rev-vdW-DF2 gives CH2 on CH3-covered, Al-terminated RuAl(100) (CH3 coverage 7.4 nm⁻²) (surface cell area 1.07 nm²) (remark: this method missed its lab check on clean surfaces) a formation energy (against CH4(g) and H2(g)) of 1.76 eV and a change in adsorption energy from the clean surface (positive if weaker) of 0.68 eV.
r2SCAN meta-GGA gives Si-site Se at a (001) planar stacking fault (SF) in orthorhombic TiSi2 (space group Fddd, no. 70) (displacement vector 1/4[110], lattice parameters b < a < c) a Bader charge of Se (on the site nearest the fault plane) of -1.00 e, a distance from Se to its nearest atom (on the site nearest the fault plane) of 2.545 Å, a Bader charge of Se (far from the fault) of -1.00 e, a distance from Se to its nearest atom (far from the fault) of 2.53 Å and a relaxation volume (far from the fault) of 3.0 Å³.
r2SCAN + Boltzmann transport with a constant mean free path gives atokite (Pd3Sn) (relaxed using the r2SCAN functional) (remark: not checked against measurements) a transverse orbital magnetoresistance Δρ/ρ (averaged over three axes, with field times mean free path at 100 T nm) of 2.8 %, a transverse orbital magnetoresistance Δρ/ρ (averaged over three axes, with field times mean free path at 1000 T nm) of 110 %, a longitudinal orbital magnetoresistance Δρ/ρ (averaged over three axes, with field times mean free path at 100 T nm) of 2.2 % and a longitudinal orbital magnetoresistance Δρ/ρ (averaged over three axes, with field times mean free path at 1000 T nm) of 48 %.
DFT (PBEsol) gives tetragonal (P42/nmc) ZrO2 with Ce on 6.25% of the cation sites (clamped to the polar phase's (111) plane at 0% biaxial strain, in its own lowest orientation, one quasi-random Zr30Ce2O64 cell) (remark: the same calculation in r2SCAN+rVV10 missed its lab check) an energy relative to the polar Pca21 film of 15.7 meV per formula unit.
LAK on r2SCAN geometries predicts that a Ga atom (bonded to 4 O; 3.91 Å from the defect) at an O vacancy holding two H (charge +2; as one H on metal and a hydroxyl; the missing O was bonded to 2 In and 1 Ga; nearest metals Ga at 1.9 Å, In at 2.0 Å, In at 2.3 Å, Ga at 3.3 Å and Zn at 3.6 Å) in amorphous InGaZnO4 (cooled at 3 K/ps) (remark: such values missed their lab check; a learned potential made the glass) has a quadrupole coupling C_Q of ⁷¹Ga of -17.6 MHz.
CCSD(T)//ωB97X-D3(BJ) gives dissociative electron ionisation of an isolated IrFCl molecule giving neutral IrF, Cl⁺ and 2 outgoing electrons (remark: not checked against measurements; includes a large, rough spin-orbit shift) a thermochemical threshold energy at 0 K of 17.02 eV.
DFT (PBEsol) gives polar orthorhombic (Pca21) Hf0.5Zr0.5O2 with Be on 6.25% of the cation sites and compensating vacancies on 3.12% of the O sites (stress-free, one quasi-random Hf15Zr15Be2O62 cell, single domain, axis 1 the long one and 3 along the polarization as counted from fluorite) (remark: not checked against measurements) an elastic constant C44 of 69 GPa, an elastic constant C55 of 64 GPa and an elastic constant C66 of 89 GPa.
r2SCAN-D4/SMD//B3LYP-D4 with no outer waters predicts that the reaction [Mo(H2O)6]³⁺ + NH3 ⇌ [Mo(NH3)(H2O)5]³⁺ + H2O in aqueous solution (remark: the same calculation in ωB97M-V/SMD missed its lab check; the method's mean absolute error on like measurements is 8.8 log units) has a log10 of the binding constant at 25 °C of 8.4.
RPBE gives the asymmetric 22.6° grain boundary (13 -11 3)/(7 13 -9) (Σ13) in bcc Mo (remark: not checked against measurements) a grain boundary energy of 1.9 J/m².
r2SCAN (VASP) gives Bi substituting for P at the (111) coherent twin boundary in cubic GaP (space group F-43m, no. 216) (rotation-type twin, total supercell charge 0) a relaxation volume (far from the fault) of 17.5 Å³.
RPBE//rev-vdW-DF2 predicts that splitting of molecularly adsorbed I2 into 2 I adatoms on Al/Sc-terminated Al3Sc(111) (remark: no saddle, as the path falls straight to the products; a reactant or product has no intact minimum) has an energy of the proposed path's top relative to the gas-phase reactant of -1.17 eV.
B2GP-PLYP-D3(BJ)//ωB97X-D3(BJ) gives O atom loss from gaseous SeO3 to form SeO2 (remark: not checked against measurements) a bond dissociation energy at 0 K of 1.93 eV.
HISS predicts that N on O's site in alpha-quartz SiO2 (space group P3221) (net spin 1 μB at charge 0 and 0 μB at charge -1) (remark: such values missed their lab check) has an emission width at 0 K (electron capture at charge 0) of 0.74 eV and an emission width at 0 K (hole capture at charge -1) of 0.74 eV.
optB88-vdW//r2SCAN+rVV10 gives the reaction MoO2Cl2 → MoO2Cl2* (between the inhibitors) at a full inhibitor layer of butanethiol (bound by BuSH → C4H9S* + ½ H2; 5.7 per nm²), less one molecule per cell, on clean ruthenium (0001) surface (1.57 nm² supercell) (remark: not checked against measurements) a reaction energy (from the separated reactants to the adsorbed products) of -2.62 eV.
HSE06 at r2SCAN's lattice gives the complex formed by a nitrogen interstitial and a carbon interstitial (N(i)–C(i)) in Si-I (charge -1, Cs symmetry, local vibrational mode: the highest of 6, mainly a stretch of Si-C) a harmonic wavenumber (64-site cell, one k-point) of 1172 cm-1.
r2SCAN meta-GGA predicts that rhombohedral LiNbO3 (space group R3c, no. 161) (structure type LiNbO3, tensile axis ∥ [2-1-10], other σ_ij = 0) has a true tensile stress (at 1% tensile strain) of 1.74 GPa, a true tensile stress (at 2.5% tensile strain) of 4.13 GPa, a true tensile stress (at 5% tensile strain) of 7.69 GPa, a true tensile stress (at 6.2% tensile strain) of 9.09 GPa, a true tensile stress (at 7.5% tensile strain) of 10.1 GPa and a true tensile stress (at 8.1% tensile strain) of 10.4 GPa.
DFT (PBEsol) predicts that the band of the antisymmetric Si-H stretch of SiH2 bonded to Ge and Si (one mode per cell) at the reacting site after the step Si2H6(g) → Si2H5* + H* (at neighbouring atoms of two dimers in one row (bare Ge and bare Ge)) on germanium (001) (clean, 2x1 reconstruction) (cell area 2.6 nm²) (remark: not checked against measurements; the product may have lower forms; rough, from few k-points) has an infrared intensity (per cell, summed over both in-plane directions) of 96 km/mol.
PBE0-D3(BJ)/SMD//B3LYP-D4 with no outer waters and a literature proton hydration energy gives the reaction [PO2(OH)2]⁻(aq) ⇌ [PO3(OH)]²⁻(aq) + H⁺(aq) (remark: the same calculation in ωB97M-V/SMD missed its lab check; the method's mean absolute error on like measurements is 4.1 log units) a pKa at 25 °C of 14.0.
PBEsol on r2SCAN+rVV10 geometries predicts that anatase-phase TiO2 with 1 Ti replaced by Ba and 2 O replaced by F in a cell of 8 formula units (lowest-energy configuration in the search, zero-stress geometry, symmetry P-42m, a ≤ b along the parent anatase axes) (remark: not checked against measurements) has a mean Born effective charge of O along a of -2.96 e, a mean Born effective charge of O along b of -2.96 e, a mean Born effective charge of O along c of -2.91 e, a mean Born effective charge of F along a of -2.18 e, a mean Born effective charge of F along b of -2.18 e and a mean Born effective charge of F along c of -0.92 e.
ωB97X-D3(BJ) gives the gas-phase reaction NbF5 + HCOOH → Nb(HCOO)F4 + HF a Nb-F distance (reacting bond in the first reactant) of 1.87 Å, a Nb-F Mayer bond order (reacting bond in the first reactant) of 0.93, a Hirshfeld charge on the Nb in the first reactant of 1.16 e, a H-O distance (reacting bond in the second reactant) of 0.97 Å and a H-O Mayer bond order (reacting bond in the second reactant) of 0.95.
detailed balance with unit sticking on optB88-vdW//rev-vdW-DF2 gives CH2CO adsorbed on Co(0001) (remark: the same calculation in rev-vdW-DF2 missed its lab check on binding energies) a log10 of the desorption rate constant in s⁻¹ (200 °C) of 3.6, a log10 of the desorption rate constant in s⁻¹ (300 °C) of 6.0 and a log10 of the desorption rate constant in s⁻¹ (400 °C) of 7.6.
r2SCAN meta-GGA gives an oxygen vacancy close to the interface between amorphous Al2O3 and (-201) β-Ga2O3 (1.1 Å into the amorphous Al2O3 from interface 1, total charge +2, reaction: H in the O vacancy + H on a nearby anion → the vacancy + H2) (remark: one path at one site in one model; the reactants have a lower arrangement; the products have a lower arrangement; only H's modes are counted; not checked against measurements) a zero-point correction to the forward barrier (with hydrogen) of -0.117 eV, a zero-point correction to the forward barrier (with deuterium) of -0.083 eV, a zero-point correction to the reverse barrier (with hydrogen) of -0.030 eV, a zero-point correction to the reverse barrier (with deuterium) of -0.021 eV, a zero-point correction to the reaction energy (with hydrogen) of -0.087 eV and a zero-point correction to the reaction energy (with deuterium) of -0.062 eV.
r2SCAN meta-GGA predicts that L12 TaIr3 (remark: not checked against measurements) has a product ρλ of resistivity and mean free path (constant mean free path) of 13.8 ×10⁻¹⁶ Ω m².
HSE06 on r2SCAN geometries predicts that an O atom (bonded to 3 In; 3.07 Å from the defect) at interstitial H (charge +1; as a hydroxyl; nearest metals In at 2.7 Å, In at 2.8 Å, In at 2.9 Å, In at 3.0 Å and In at 3.1 Å) in a-In–Ga–Zn–O with cation ratio In:Ga:Zn = 4:1:1 (remark: such values missed their lab check; a learned potential made the glass; includes a lasting rearrangement of the glass) has a quadrupole coupling C_Q of ¹⁷O of 5.39 MHz.